scalar-relativistic Hartree-Fock run on isolated neutral K–Br atom pair, lowest state identified, atoms colliding head-on, vs. initial relative kinetic energy (remark: not checked against measurements) finished: distance of closest approach at 1 eV = 2.078 angstrom, distance of closest approach at 3 eV = 1.969 angstrom, distance of closest approach at 10 eV = 1.740 angstrom, distance of closest approach at 30 eV = 1.421 angstrom, distance of closest approach at 100 eV = 1.074 angstrom, distance of closest approach at 300 eV = 0.793 angstrom
scalar-relativistic MP2 run on isolated neutral Ti–Ga atom pair, lowest state identified, atoms colliding head-on, vs. initial relative kinetic energy (remark: not checked against measurements) finished: distance of closest approach at 1000 eV = 0.525 angstrom, distance of closest approach at 3000 eV = 0.3643 angstrom
scalar-relativistic MP2 run on isolated neutral Ni–Sb atom pair, lowest state identified, atoms colliding head-on, vs. initial relative kinetic energy (remark: not checked against measurements; far from CCSD(T), as second order isn't enough) finished: distance of closest approach at 1 eV = 1.701 angstrom, distance of closest approach at 3 eV = 1.654 angstrom, distance of closest approach at 10 eV = 1.533 angstrom
scalar-relativistic LDA run on isolated neutral O–Te atom pair, lowest state identified, atoms colliding head-on, vs. initial relative kinetic energy (remark: not checked against measurements) finished: distance of closest approach at 1 eV = 1.406 angstrom, distance of closest approach at 3 eV = 1.368 angstrom, distance of closest approach at 10 eV = 1.277 angstrom, distance of closest approach at 30 eV = 1.134 angstrom, distance of closest approach at 100 eV = 0.919 angstrom, distance of closest approach at 300 eV = 0.685 angstrom
scalar-relativistic ωB97M-V run on isolated neutral Li–Xe atom pair, lowest state identified, atoms colliding head-on, vs. initial relative kinetic energy (remark: not checked against measurements) finished: distance of closest approach at 1000 eV = 0.3426 angstrom, distance of closest approach at 3000 eV = 0.2079 angstrom
scalar-relativistic CCSD(T) run on isolated neutral Cl–K atom pair, lowest state identified, atoms colliding head-on, vs. initial relative kinetic energy (remark: not checked against measurements) finished: distance of closest approach at 1000 eV = 0.4534 angstrom, distance of closest approach at 3000 eV = 0.2928 angstrom
scalar-relativistic LDA run on isolated neutral Se–La atom pair, lowest state identified, atoms colliding head-on, vs. initial relative kinetic energy (remark: not checked against measurements) finished: distance of closest approach at 1 eV = 1.857 angstrom, distance of closest approach at 3 eV = 1.807 angstrom, distance of closest approach at 10 eV = 1.680 angstrom, distance of closest approach at 30 eV = 1.484 angstrom, distance of closest approach at 100 eV = 1.199 angstrom, distance of closest approach at 300 eV = 0.928 angstrom
scalar-relativistic ωB97M-V run on an isolated pair of neutral Ga and Ta atoms, lowest electronic state found, head-on collision, by centre-of-mass energy (remark: not checked against measurements) finished: distance of closest approach at 300 eV = 0.879 angstrom, distance of closest approach at 1000 eV = 0.658 angstrom, distance of closest approach at 3000 eV = 0.483 angstrom
scalar-relativistic LDA run on an isolated pair of neutral S and Ni atoms, lowest electronic state found, head-on collision, by centre-of-mass energy (remark: not checked against measurements) finished: distance of closest approach at 1000 eV = 0.4729 angstrom, distance of closest approach at 3000 eV = 0.3181 angstrom
scalar-relativistic LDA run on isolated neutral Ar–Cr atom pair, lowest state identified, atoms colliding head-on, vs. initial relative kinetic energy (remark: not checked against measurements) finished: distance of closest approach at 1000 eV = 0.4764 angstrom, distance of closest approach at 3000 eV = 0.3172 angstrom
scalar-relativistic r2SCAN run on isolated neutral H–Cs atom pair, lowest state identified, atoms colliding head-on, vs. initial relative kinetic energy (remark: not checked against measurements) finished: distance of closest approach at 1000 eV = 0.214 angstrom, distance of closest approach at 3000 eV = 0.1138 angstrom
scalar-relativistic Hartree-Fock run on isolated neutral Zn–Os atom pair, lowest state identified, atoms colliding head-on, vs. initial relative kinetic energy (remark: not checked against measurements; lacks spin-orbit coupling, which matters here) finished: distance of closest approach at 1 eV = 2.222 angstrom, distance of closest approach at 3 eV = 1.964 angstrom, distance of closest approach at 10 eV = 1.681 angstrom, distance of closest approach at 30 eV = 1.411 angstrom, distance of closest approach at 100 eV = 1.115 angstrom